Computed values

tetragonal PdWV (space group P4/nmm) / vdW-DF2 (remark: doubtful: it includes the strain energy of another functional's geometry) / enthalpy of mixing ΔH$_{mix}$ from the P4/nmm end members V$_2$Pd and W$_2$Pd: 30.54 meV/atom